Ru(10-10) with a terrace Br density of 1.1 per nm², etch step *Ru + *Br → RuBr(g) (the Ru is an adatom, and takes Br from the terrace), 0.92 nm² cell
functional: r²SCAN+rVV10
remark: its electronic state is in doubt; r2SCAN+rVV10's magnetism here may be an artefact
interatomic Ru-Br distance in the activated complex (bond made by the reaction): 3.42 angstrom
interatomic Ru-Br distance in the activated complex (bond cleaved by the reaction): 3.34 angstrom
lower bound for the TS imaginary mode (magnitude): 68 cm-1